First-principles data

Task: estimate the rev-vdW-DF2 result for the band of the antisymmetric C-H stretch of CH3 bonded to Al (8 modes per cell) at the reacting site after the step O-SiMe3* + Al2Me6 → O-Al2Me5* + SiMe4 (earlier: SiMe3(NMe2) binds at O-H and loses NMe2 as HNMe2) on α-cristobalite SiO2(101) with 4.9 single silanols per nm² (1.6 nm² cell) (remark: the product may have lower forms).
Answer: mean length of the stretching bonds 1.105 Å

Task: estimate the rev-vdW-DF2 result for the band of the symmetric N-H stretch of hydrogen-bonded NH2 bonded to Hf and Si (one mode per cell) at the reacting site after the step N-HfCl3* + N2H4 → N-HfCl2(NHNH2)* + HCl (earlier: HfCl4 binds at N-H and loses Cl as HCl) on β-phase Si3N4 (0001) surface with areal densities of 6.0 NH2/nm² and 6.0 NH/nm² (1.5 nm² per periodic cell) (remark: the product may have lower forms).
Answer: mean length of the stretching bonds 1.034 Å